| formula | system | method | remark | result |
|---|---|---|---|---|
| SiO2(101) surface (α-cristobalite) bearing 4.9 OH/nm² as single silanols | reaction O-AlEt2* + H2O → O-AlEt(OH)* + C2H6 (co-reactant's ligand exchange; following O-H* + AlEt3 → O-AlEt2* + C2H6; the grafted Al is bonded to one O and one OH of the surface), 1.63 nm² slab cell | ωB97M-V//r2SCAN+rVV10 | not checked against measurements | E_ads before reaction (negative = bound) -0.94 eV; energy of the separated products relative to the separated reactants -0.99 eV; ΔE_rxn from the separated reactants to the separated products, at the most favourable site found -1.89 eV; reaction energy ΔE, separated reactants → adsorbed products (before desorption) -1.32 eV; desorption energy of the gaseous product 0.33 eV |
| (2×1) Si(100) with H on every dimer atom, one each | etch step (*Ge)2(*SiH)SiH + H2O2(g) → (*Ge)(*SiH)SiH(OH) + *Ge(OH) (H2O2 breaking the Si-Ge back bond; Ge in place of two of the site's Si neighbours), lateral cell area of 1.18 nm² | HSE06-D3(BJ)//r2SCAN+rVV10 with a CCSD(T) cluster correction | not checked against measurements | E_ads before reaction (negative = bound) -0.25 eV; reaction energy with the separated reactants as the zero of energy -3.43 eV |